First-principles data

According to r2SCAN+U, monoclinic MnS₂O₇ (C2, no. 5) has a crystal density of 2.95 g cm⁻³ and a formation energy ΔE_cp relative to the most competing phases of -43 meV per atom.

According to r2SCAN+U, orthorhombic RbCr₂F₆ (F222, no. 22) has a maximum local moment m_max of 3.10 μB, a magnetisation μ_0M of 0.00 T and an energy of the lowest non-ferromagnetic order relative to the ferromagnetic state of -5.1 meV per magnetic atom.

At the DFT (r2SCAN) level, orthorhombic Nb₅AuBeSi (Fmmm, no. 69) shows a total magnetic moment per atom of 0.00 μB per atom.

At the r2SCAN+rVV10 level, monoclinic Ac₃SbSe₃ (C2, no. 5) shows a formation enthalpy of -2.13 eV atom⁻¹.